Simulation summary

Crystal; Symmetry; System; Method; Result
C1 V3; Cmcm, No. 63; Cr-on-vanadium substitution (Cr_V) (15-fold site), 1-in-18 replacement; r²SCAN+SOC; density of states within about 0.4 eV of the Fermi level 0.514 states/eV per atom
Rh2 Ru1 Zr3 (10-10); P-3m1, No. 164; 8.0 Å slab; rMS-RPBEl; density of states within about 0.2 eV of the Fermi level 0.702 states/eV per atom
Hg1 Pd5 Se1; P4/mmm, No. 123; Te-on-Se substitution (Te_Se), 1-in-4 replacement; r²SCAN+SOC; density of states within about 0.4 eV of the Fermi level 0.356 states/eV per atom
Ag1 In4 Y5; P4/mmm, No. 123; Ge-on-In substitution (Ge_In) (14-fold site), 1-in-16 replacement; r²SCAN+D3(BJ)-ATM; substitution energy -0.09 eV